Q: What does HSE06+BSE give for SiO2 (silicon dioxide) in P6322 (+1.6% uniaxial strain along [0001])?
A: The lowest direct exciton binding energy is 1.339 eV and the RI at 589 nm (incl. excitons) is 1.508.
Measurements on unstrained SiO2 (quartz, P3121) find a refractive index of 1.552 (single crystal, at 515 nm). Measurements on unstrained SiO2 (α-quartz, P3121) find an exciton binding energy of 0.6 eV (single crystal, approximate, absorption edge minus first exciton peak).